Ra3SrBi2O9 (P-3m1) by r2SCAN → non-SOC r2SCAN band gap 0.48 eV
Ag2Ta2(P2O7)3 (P63/m) by r2SCAN → non-SOC r2SCAN band gap 2.14 eV
UO₂(H₂AsO₄)₂·H₂O (C2/c) by r2SCAN → non-SOC r2SCAN band gap 2.87 eV
Ca₃InSb₃ (Pnma) by r2SCAN → non-SOC r2SCAN band gap 0.45 eV